Simulation summary

formula	symmetry	system	functional	remark	result
Cd4S3Se	P-43m	-1% uniaxial strain along [110]	GLLB-SC	-	direction-averaged hole mass m_h (harmonic mean) 0.341 mₑ
Ga4Te3S	P3m1	-	MS2	-	direction-averaged hole mass m_h (harmonic mean) 0.327 mₑ
Mg2ZnO3	P-3m1	+3% biaxial strain in the (0001) plane, other dimensions held	revTPSS	doubtful	direction-averaged hole mass m_h (harmonic mean) 1.097 mₑ
ScNbO4	P-4m2	on the lattice of YNbO4	DFT-LDA	-	direction-averaged hole mass m_h (harmonic mean) 1.478 mₑ
Mg6ZnO7	C2/m	+1% biaxial strain in the (100) plane, other dimensions held	GGA-PBEsol	-	direction-averaged hole mass m_h (harmonic mean) 1.342 mₑ; strain-induced change in total energy 2.129 meV atom⁻¹; ⟨σ_∥⟩ (tension positive) 3.967 GPa
CsRb5Au2Ge8	Pmm2	-	GGA-PBEsol	doubtful	direction-averaged hole mass m_h (harmonic mean) 0.473 mₑ
CdZn4S3Se2	R3m	-	r²SCAN	-	direction-averaged hole mass m_h (harmonic mean) 0.407 mₑ
Pb6S3SeTe2	C2/m	-0.5% biaxial strain in the (100) plane	GGA-PBE	doubtful	direction-averaged hole mass m_h (harmonic mean) 0.137 mₑ
InAl2As3	Cm	-	GGA-PBE	-	direction-averaged hole mass m_h (harmonic mean) 0.203 mₑ
In2GaAlO6	R3	-	r²SCAN	doubtful	direction-averaged hole mass m_h (harmonic mean) 1.862 mₑ
Mo2S3Te	Imm2	at 6 GPa	PBE+D3(BJ)	doubtful: the gap is so narrow that the bands may be inverted	direction-averaged hole mass m_h (harmonic mean) 2.654 mₑ
alpha-Ge3N4	-	+1.5% biaxial strain in the (0001) plane	GGA-PBE	doubtful	direction-averaged hole mass m_h (harmonic mean) 1.329 mₑ
Sn2SSe3	C2	-	GGA-PBEsol	-	direction-averaged hole mass m_h (harmonic mean) 0.387 mₑ
GeSi3O8	C2/m	+2% uniaxial strain along [001], other dimensions held	GGA-PBEsol	-	direction-averaged hole mass m_h (harmonic mean) 1.305 mₑ; strain-induced change in total energy 3.634 meV atom⁻¹; uniaxial stress (tension positive) 7.361 GPa
K3RbSeTe4	Ima2	-	PBEsol+D3	doubtful	direction-averaged hole mass m_h (harmonic mean) 4.553 mₑ
HfZrTi2O8	C2/m	-	GGA-PBEsol	-	direction-averaged hole mass m_h (harmonic mean) 1.996 mₑ
CuBr	-	sheet, on the lattice of CuI	GGA-PBE	-	direction-averaged hole mass m_h (harmonic mean) 2.030 mₑ
ZrSiC2	P63mc	-1% biaxial strain in the (0001) plane	GLLB-SC	-	direction-averaged hole mass m_h (harmonic mean) 0.730 mₑ
SrAl2ZrO6	R32	-	GGA-PBE	doubtful	direction-averaged hole mass m_h (harmonic mean) 1.986 mₑ
KH2N	P42/ncm	-	PBE+D3(BJ)	doubtful	direction-averaged hole mass m_h (harmonic mean) 4.617 mₑ
GaAl4Sb5	Cm	+2.4% biaxial strain in the (100) plane, other dimensions held	DFT-LDA	-	direction-averaged hole mass m_h (harmonic mean) 0.083 mₑ
Mg3ZnSe4	P-43m	on the lattice of ZnCd3Se4	GGA-PBE	-	direction-averaged hole mass m_h (harmonic mean) 0.420 mₑ; Voigt–Reuss–Hill shear modulus 18.67 GPa; E_VRH 47.36 GPa; elastic constant C11 50.38 GPa; elastic constant C12 26.00 GPa
MgSn5O6	P4mm	+1.6% biaxial strain in the (001) plane	PBE+D3(BJ)	-	direction-averaged hole mass m_h (harmonic mean) 1.502 mₑ; strain-induced change in total energy 4.261 meV atom⁻¹; ⟨σ_∥⟩ (tension positive) 2.529 GPa
PbGe3Se4	Pm	-	r²SCAN	-	direction-averaged hole mass m_h (harmonic mean) 0.483 mₑ